First-principles data

Compound, System, Theory, Remark, XPS chemical shift ΔEb of the Zn 2p level relative to its mean in the defect-free film [eV]
amorphous In-Ga-Zn oxide (In:Ga:Zn = 1:3:6), "Zn atom (neighbours O at 1.86, 1.95 and 2.05 Å; H at 1.67 Å; nearest metal Zn at 2.72 Å; 1.67 Å from the defect) at interstitial H (charge -1; as H on metal; nearest metals Zn at 1.7 Å, Ga at 1.9 Å, Zn at 2.1 Å, Ga at 2.4 Å and Zn at 2.9 Å)", HSE06 ΔSCF on r2SCAN geometries, "not checked against measurements; a learned potential made the glass; usually not the lowest form at this charge; without the cell's charged background, about 0.2 eV higher per unit of positive charge", -0.10